formula; system; method; remark; Zn 2p3/2 BE shift from the substrate signal [eV]
hydroxylated wurtzite ZnO(0001), with 5.6 bridging OH per nm²; "surface Zn atom (bonded to 4 O; 1.3 Å below the adsorbate-free surface's top heavy atom) beside intact adsorbed SiMe3(NMe2), coverage 0.92 per nm²"; PBEsol ΔSCF on r2SCAN+rVV10 geometries; "its lab check passed, but had no case like this; the slab has an unscreened polarization field; the slab's own field lowers the top's lines by roughly 0.2 eV against the substrate's; a bond of the surface opens"; 0.21